AM05 run on hexagonal SrLiP (P-6m2), biaxial ε_∥ = -1.2%, (11-20) plane finished: lowest Γ-point phonon frequency excluding acoustic modes (imaginary reported as negative) = 136.5 cm-1
hybrid DFT (HSE06) run on orthorhombic MgZr3 (Pmmm) finished: lowest Γ-point phonon frequency excluding acoustic modes (imaginary reported as negative) = 104.1 cm-1